Simulation summary

* K2GeBr4 (I4/mmm): PBEsol hole mass (harmonic mean over directions) 0.133 m_e, shear modulus (Hill average) 7.93 GPa, Young's modulus (Hill average) 20.93 GPa, elastic constant C11 46.31 GPa, elastic constant C12 4.52 GPa
* CuBiO2 (P21/m), -1.5% biaxial strain in the (001) plane: PBE0 calculated smallest direct gap 2.859 eV
* AgSbSn (R-3m): PET-OMat-S (machine-learned potential) (remark: doubtful: it relaxed to a cell whose proportions differ from the given one's by over 8%) lowest optical phonon at the zone centre (negative if imaginary) 33.94 cm⁻¹
* CuInGeS4 (I-4): HSE06 formation energy -0.5 eV per atom
* TaAu2 (P6/mmm): r²SCAN elastic Debye temperature 241.8 K
* Pt7Ge2Si2 (P3m1): vdW-DF-cx density of states within about 0.4 eV of the Fermi level 0.357 states/eV per atom
* DyCuOSe (P4/nmm), under biaxial strain of -1.5% in the (100) plane: mBEEF density of states within about 0.2 eV of the Fermi level 0.663 states/eV per atom, spin polarisation near the Fermi level -84.61 %, largest spin moment on one atom 4.580 μB
* Fe2GaC (P-6m2), (10-10) in-plane biaxial strain of -3%, no out-of-plane cell relaxation: HSE06 magnetic moment 0.0 μB per atom
* Cs2AgSiBr5Cl (I4mm): HSE06 (remark: doubtful: this method may have relaxed the cell to another structure than the given one) bulk modulus 14 GPa
* UAsS (I4/mmm): SevenNet-l3i5 (machine-learned potential) lowest optical phonon at the zone centre (negative if imaginary) 61.68 cm⁻¹
* WMoCr2C2 (Pm): RPA@r2SCAN formation energy -0.1 eV per atom
* SrNiSb2O6 (R3): PET-OMat-S (machine-learned potential) (remark: without LO-TO splitting) highest zone-center phonon 676 cm⁻¹